DFT results

| crystal | symmetry | system | functional | remark | result |
|---|---|---|---|---|---|
| amorphous In-Zn oxide (In:Zn = 1:1) | - | O atom (bonded to 4 Zn at 1.91 to 2.09 Å), defect-free, quenched sample 7 | r²SCAN | such values missed their lab check; a learned potential made the glass; the sign means little, as η is near 1 | quadrupole coupling C_Q of ¹⁷O -2.15 MHz; field-gradient asymmetry η 0.93 |
| van der Waals bilayer of MoSSe in AbA BcB registry with the Se sides of its two Se-Mo-S layers facing each other | - | +2% in-plane biaxial strain, sites labeled bottom to top, uppercase for anions and lowercase for cations | HSE06-D3(BJ) on r²SCAN+rVV10 geometries | not checked against measurements | electrostatic potential step (vacuum above minus below) -41.3 mV |
| oxygen vacancy near the interface between nitrided SiO₂ and the polar faces of 4H-SiC | - | 2.3 Å into the amorphous SiO2 from interface 1, the Si face, (0001), of 4H-SiC against nitrided SiO2, total charge 0, reaction: among the atoms of Si-Si + HF, a step that breaks Si-Si and F-H and forms Si-H, Si-H and Si-F | RPBE | one path at one site in one model; not checked against measurements | reaction energy (final less initial state) 0.48 eV |
| Hf(cyclo[C(CH2)CHCHCHCH]) adsorbed on Hf/N-terminated HfN(100) | - | - | r²SCAN+rVV10//rev-vdW-DF2 | the same calculation in rev-vdW-DF2 missed its lab check | formation energy (against Hf(s), CH4(g) and H2(g)) 6.21 eV |
| α-cristobalite SiO2(101) with 4.9 single silanols per nm² | - | band of the O-H stretch of OH bonded to Hf (the 3rd highest in wavenumber of 3 such; one mode per cell) at the reacting site before the step Hf-O-H* + GaMe3 → Hf-O-GaMe2* + CH4 (earlier: HfCl4 binds at O-H and loses Cl as HCl, then H2O replaces the grafted group's Cl with OH, releasing HCl (three times)), 1.6 nm² cell | r²SCAN+rVV10 | such values missed their lab check in r2SCAN+rVV10 | harmonic wavenumber 3807 cm-1; anharmonic wavenumber (Morse estimate) 3623 cm-1; harmonic wavenumber with D in place of H 2771 cm-1 |
| adsorbate-free In₂O₃(111) in the bixbyite structure | - | F atom (in F5Mo; bonded to Mo, and to In of the surface; F-Mo 1.93 Å, F-surface In 2.30 Å; one of 2 alike) of reacted MoF6 (split into F5MoO (with O from the slab, on In) and F (on In)), surface coverage 0.56 nm⁻² | HSE06 ΔSCF on r²SCAN+rVV10 geometries | not checked against measurements; other products may be lower; less sure, as electrons probably drifted into a level that the hole pulls down | core-level F 1s binding-energy shift (relative to F bonded to Mo in gaseous MoF6) -2.04 eV |
| Si at the Cu Σ11 (332) symmetric tilt GB with [1-10] tilt axis (fcc) | - | 1.20 nm² per solute atom | GGA-PBEsol | the same calculation in r2SCAN missed its lab check | segregation energy from a substitutional site in bulk Cu (negative if bound) (most stable site) -0.21 eV |
| the aqueous cleavage of the Si-N bond of SiF3-NHBH2 (a cluster model of SiBN) by water (helped by H3PO4) | - | 3 further explicit waters, etchant at 1 mol/L, associative path | ωB97M-V/SMD//B3LYP-D4 | this method missed its lab check; ωB97M-V's Si-N barriers are far below those from measured etch rates | gas-phase electronic part of the Gibbs energy barrier at 25 °C -20.8 kJ/mol; continuum solvation part of the Gibbs energy barrier at 25 °C 26.7 kJ/mol; zero-point part of the Gibbs energy barrier at 25 °C 2.7 kJ/mol; thermal enthalpy part of the Gibbs energy barrier at 25 °C -4.3 kJ/mol; entropic (-TΔS) part of the Gibbs energy barrier at 25 °C 64.1 kJ/mol |
| monoclinic ZrO₂ | - | Cl incorporated on the O sublattice complexed with Y incorporated on the Zr sublattice, O site (3 × Zr, 2.05–2.16 Å), q = 0 | r²SCAN | such values missed their lab check | initial-state O 1s binding-energy shift from the perfect crystal (mean over 2 atoms 3.5 Å from the defect's centre) -0.06 eV; initial-state O 1s binding-energy shift from the perfect crystal (one atom 3.6 Å from the defect's centre) 0.18 eV; initial-state O 1s binding-energy shift from the perfect crystal (one atom 3.9 Å from the defect's centre, the lower in value of 2 sorts there) -0.15 eV; initial-state O 1s binding-energy shift from the perfect crystal (one atom 3.9 Å from the defect's centre, the higher in value of 2 sorts there) 0.04 eV; initial-state O 1s binding-energy shift from the perfect crystal (one atom 4.7 Å from the defect's centre) 0.17 eV; initial-state O 1s binding-energy shift from the perfect crystal (one atom 4.9 Å from the defect's centre) 0.39 eV |
| Hf₀.₅Zr₀.₅O₂:Pr (18.8 cat%) in the monoclinic P21/c phase with compensating V_O on 4.69% of sites | - | relaxed lattice parameters and positions (zero stress), one Hf₁₃Zr₁₃Pr₆O₆₁ SQS, no configurational averaging | HSE06 on r²SCAN+rVV10 geometries | not checked against measurements; the polar phase is strongly distorted; the monoclinic phase is strongly distorted; 4f levels left out | highest filled level relative to the polar Pca21 phase's (aligned at the anions) 0.02 eV; lowest empty level relative to the polar Pca21 phase's (aligned at the anions) 0.04 eV |
| Ru | P6₃/mmc | ordered Re-for-Ru substitution (1 per 16 Ru sites), neutral Ru₁₅Re supercell, space group P-6m2, uniaxial tension along [0001], all other stress components relaxed | r²SCAN | - | distance between the Ru-Ru neighbours that the load stretches most (at 10% tensile strain) 2.820 Å; distance between the Ru-Ru neighbours that the load stretches most (at 10.5% tensile strain) 2.870 Å; distance between the Ru-Ru neighbours that the load stretches most (at 11.1% tensile strain) 2.911 Å; distance between the Ru-Ru neighbours that the load stretches most (at 11.4% tensile strain) 2.939 Å; distance between the Ru-Ru neighbours that the load stretches most (at 11.8% tensile strain) 2.963 Å; distance between the Ru-Ru neighbours that the load stretches most (at 12.5% tensile strain) 3.006 Å |
| CN* on Al/Ir-terminated IrAl(110) precovered with 15.6 Al*/nm² | - | supercell area of 1.02 nm² | rev-vdW-DF2 | this method missed its lab check on clean surfaces; the surface itself rearranges | formation energy (against CH4(g), NH3(g) and H2(g)) 2.59 eV; change in adsorption energy from the clean surface (positive if weaker) 0.42 eV |